InGaZnO4 (amorphous), O atom (of a hydroxyl; neighbours Ga at 1.90 Å (which has 4 O), In at 2.29 Å (5 O); H at 0.985 Å; 0.98 Å from the defect) at interstitial H (charge +1; as a hydroxyl; nearest metals Ga at 2.4 Å, Zn at 2.5 Å, In at 2.7 Å, Ga at 2.8 Å and In at 3.1 Å) / LAK on r2SCAN geometries (remark: such values missed their lab check; a learned potential made the glass) / ¹⁷O QCC (C_Q): 5.85 MHz / EFG tensor asymmetry: 0.64